Calculated properties

Compound; Symmetry; System; Theory; Remark; Result
CuInSn2; P4/mmm; -; PET-OMat-S (machine-learned potential); -; bulk elastic modulus 46 GPa
PtCuAl; F-43m; -; EAM (force field); without LO-TO splitting; highest optical phonon frequency at Γ 262 cm^-1
Li5PS; P4/mmm; neutral V_S defect, simulation box of 56 atoms; hybrid DFT (HSE06); -; "calculated largest energy gap near the Fermi level 1.784 eV; calculated energy gap between occupied and unoccupied states 1.784 eV"
(001) LaZn2In surface; Pmma; 23.0-Å-thick slab; optB86b-vdW; -; work function 3.62 eV
Sb4Te3; C2/m; Sn substituting for Sb (site 4 of 4), 1 in 24; BEEF-vdW; -; substitution energy E_sub -0.31 eV
TaMoN; P4/nmm; Ag_Mo defect, x_Ag = 12.5%; r2SCAN+SOC; -; electronic DOS in a window of about ±0.4 eV centered on the Fermi energy 0.360 states/eV per atom
Mn4AuC2As; P-6m2; -; DFT-PBEsol; -; "electronic DOS in a window of about ±0.4 eV centered on the Fermi energy 0.550 states/eV per atom; spin polarization near the Fermi level -25.78 %; largest single-site spin moment (m_max) 2.151 μ_B"
ScInAl6N8; P3m1; neutral V_N defect (site 4 of 8), 48-atom host supercell, chemical potentials taken from the elemental phases; DFT-PBEsol; -; defect formation enthalpy ΔHf 5.59 eV